Computed values

We ran HSE on Ti₃VCrN₅ [R3m] ((0001) plane strained biaxially by +2%) and found that its net spin moment is 0.37 μB/atom. When Cs₂SnBrI₃ [I4mm] is calculated with LDA, the calculated smallest valence-to-conduction band gap at the same k-point is 0.942 eV.